Ba5Au2Ga (Fmmm), Cu(Au), site fraction 1/8 by BEEF-vdW -> average DOS within approximately ±0.4 eV of the Fermi level 1.044 states/eV per atom